Simulation summary

CTi$_6$Zn$_2$ in P4/mmm, No. 123 by PBEsol (remark: without LO-TO splitting) => highest-frequency Γ mode without LO–TO splitting 740 cm⁻¹
Heusler HfRu$_2$Sn by r2SCAN => average volume per atom 16.4 Å3/atom
AgHg2AlS4 in I-42m by PBEsol => Hill-averaged shear modulus G$_H$ 17.97 GPa, VRH-averaged elastic modulus E 49.45 GPa, elastic tensor component C$_{11}$ 82.79 GPa, elastic tensor component C$_{12}$ 59.76 GPa, elastic tensor component C$_{13}$ 59.05 GPa
AgGdO in P4/nmm, No. 129 by r2SCAN => bulk modulus 73 GPa
Pb$_2$S$_3$Sr in Immm, No. 71 by HSE06 => calculated bandgap energy 2.00 eV
Cu$_2$LaY in Fm$\bar{3}$m, No. 225 by r2SCAN (remark: doubtful) => average v$_F$ 4.138 10⁵ m/s
C$_4$NbSi$_3$ in R3m, No. 160 by PBEsol => enthalpy of formation -0.04 eV per atom
AgScI4 in I-4, at 3 GPa by PET-OMAD-S (machine-learned potential) => average volume per atom 32.9 Å3/atom
Ti5Mo3 in Pmm2 by PET-OMat-S (machine-learned potential) => enthalpy of formation -0.05 eV per atom
Cl$_6$CsInK$_2$ in R3, No. 146 by PET-MAD-S 1.6+D3(BJ) (machine-learned potential) => average volume per atom 33.4 Å3/atom
BeCN2 in I-4m2, +4.5% biaxial strain in the (001) plane by HSE06+BSE => binding energy of the lowest Q = 0 exciton 1.007 eV, 589 nm refractive index with excitonic contributions included 1.982
BaCaBiTaO6 in Cm by r2SCAN => ⟨d⟩ from the Ca site to its 5 NNs 2.405 Å